{"formula": "hydroxylated α-cristobalite SiO₂(101) with 4.9 single silanols per nm²", "case": "reaction O-GaEt2* + O3 → O-GaEt(CH2CH2-OOOH)* (oxidant's insertion; following O-H* + GaEt3 → O-GaEt2* + C2H6; the grafted Ga is bonded to one O and one OH of the surface), 1.63 nm² slab cell", "xc": "r2SCAN+rVV10", "remark": "an electron probably moves on adsorption; the surface has already gained unpaired spins", "ZPE contribution to the surface reaction barrier Ea, referenced to the adsorbed reactant [eV]": -0.09, "ZPE(adsorbed state before reaction) − ZPE(separated reactants) [eV]": -0.02}